{"formula": "C₁₄H₁₈MgO", "sg": "C2/c, monoclinic", "xc": "r2SCAN+rVV10", "electron mass (at 8° from the normal to the ab plane) [m_e]": 1.3, "electron mass (at 8° from a) [m_e]": 2.7, "electron mass (along b) [m_e]": 10}
{"formula": "Cu₂Ti₃O₈", "sg": "C2/m, monoclinic", "xc": "r2SCAN", "electron mass (at 28° from the normal to the bc plane) [m_e]": 3.0, "electron mass (along b) [m_e]": 3.4, "electron mass (at 28° from c) [m_e]": 18}
{"formula": "Y₂MnGe₄O₁₂", "sg": "Cmme, orthorhombic", "xc": "r2SCAN+U", "electron mass (along c) [m_e]": 0.42, "electron mass (along a) [m_e]": 0.42, "electron mass (along b) [m_e]": 0.43}
{"formula": "K2AgAuF6", "sg": "I4/mmm", "xc": "r2SCAN", "electron mass (in the ab plane) [m_e]": 0.41}
{"formula": "Sr2PuS4", "sg": "Pbam", "xc": "r2SCAN+rVV10", "electron mass (along b) [m_e]": 2.5, "electron mass (along c) [m_e]": 3.3, "electron mass (along a) [m_e]": 6.8}
{"formula": "C₅H₆AgClN₂O₄", "sg": "P-1, triclinic", "xc": "r2SCAN+rVV10", "electron mass (at 7° from a) [m_e]": 1.5, "electron mass (at 15° from [111]) [m_e]": 11, "electron mass (at 11° from [01−1]) [m_e]": 44}
{"formula": "bismuth telluroiodide (BiTeI)", "sg": "P3m1, trigonal", "xc": "r2SCAN+rVV10", "electron mass (in the ab plane) [m_e]": 0.29, "electron mass (along c) [m_e]": 0.96}
{"formula": "C6H10Cl6O2", "sg": "P21/c", "xc": "r2SCAN+rVV10", "electron mass (at 5° from a) [m_e]": 2.4, "electron mass (along b) [m_e]": 12, "electron mass (at 5° from the normal to the ab plane) [m_e]": 20}
{"formula": "NaLiSnF₆", "sg": "P-31c, trigonal", "xc": "r2SCAN", "electron mass (in the ab plane) [m_e]": 0.75, "electron mass (along c) [m_e]": 0.80}
{"formula": "SrPa₂PuO₈", "sg": "I-4m2, tetragonal", "xc": "r2SCAN", "electron mass (in the ab plane) [m_e]": 6.1, "electron mass (along c) [m_e]": 5.1}
{"formula": "Rb₂NaCdCl₅", "sg": "Cmc2₁, orthorhombic", "xc": "r2SCAN+rVV10", "electron mass (along a) [m_e]": 0.43, "electron mass (along b) [m_e]": 0.55, "electron mass (along c) [m_e]": 0.62}
{"formula": "Li4ScUO6", "sg": "C2", "xc": "r2SCAN+U", "electron mass (along b) [m_e]": 6.6, "electron mass (at 9° from a) [m_e]": 16}
{"formula": "C₁₆H₁₆O₃", "sg": "P-1, triclinic", "xc": "r2SCAN+rVV10", "electron mass (at 5° from [10−1]) [m_e]": 3.8, "electron mass (at 20° from [101]) [m_e]": 27}
{"formula": "LiPdCl₄", "sg": "P-1, triclinic", "xc": "r2SCAN+rVV10", "electron mass (at 7° from [1−10]) [m_e]": 1.7, "electron mass (at 25° from [110]) [m_e]": 3.7, "electron mass (at 7° from the normal to the ab plane) [m_e]": 18}
{"formula": "RbNaLa2Br8", "sg": "P2/m", "xc": "r2SCAN+rVV10", "electron mass (along b) [m_e]": 34}
{"formula": "calcium hydride iodide (CaHI)", "sg": "P4/nmm, tetragonal", "xc": "r2SCAN+rVV10", "electron mass (in the ab plane) [m_e]": 0.58, "electron mass (along c) [m_e]": 0.45}
{"formula": "C₁₂H₁₁CdCl₂N₅O₃", "sg": "P-1, triclinic", "xc": "r2SCAN+rVV10", "electron mass (at 20° from the normal to the ac plane) [m_e]": 13, "electron mass (at 29° from the normal to the bc plane) [m_e]": 37, "electron mass (at 11° from [101]) [m_e]": 45}
{"formula": "Ba₃Al₂(PO₄)₄", "sg": "P-1, triclinic", "xc": "r2SCAN", "electron mass (at 15° from [11−1]) [m_e]": 0.52, "electron mass (at 19° from [101]) [m_e]": 0.54, "electron mass (at 3° from [011]) [m_e]": 0.57}
{"formula": "K₇NbP₄", "sg": "Pmn2₁, orthorhombic", "xc": "r2SCAN+rVV10", "electron mass (along c) [m_e]": 2.4, "electron mass (along b) [m_e]": 4.7, "electron mass (along a) [m_e]": 5.3}
{"formula": "Rb₃Am(PO₄)₂", "sg": "P-3m1, trigonal", "xc": "r2SCAN", "electron mass (in the ab plane) [m_e]": 32}
{"formula": "Na₃Ca₂WO₆", "sg": "C2/m, monoclinic", "xc": "r2SCAN+U", "electron mass (along a) [m_e]": 2.6, "electron mass (along b) [m_e]": 6.5, "electron mass (normal to the ab plane) [m_e]": 8.4}
{"formula": "Ba₂Si₂Te₅", "sg": "Pna2₁, orthorhombic", "xc": "r2SCAN+rVV10", "electron mass (along c) [m_e]": 0.32, "electron mass (along a) [m_e]": 0.70, "electron mass (along b) [m_e]": 1.7}
{"formula": "Fe₂WO₆", "sg": "Pnnm, orthorhombic", "xc": "r2SCAN+U", "electron mass (along b) [m_e]": 2.4, "electron mass (along a) [m_e]": 3.0, "electron mass (along c) [m_e]": 3.7}
{"formula": "Mn₃In₂F₈", "sg": "C2/m, monoclinic", "xc": "r2SCAN+U+rVV10", "electron mass (at 2° from c) [m_e]": 0.63, "electron mass (along b) [m_e]": 1.2, "electron mass (at 2° from the normal to the bc plane) [m_e]": 3.4}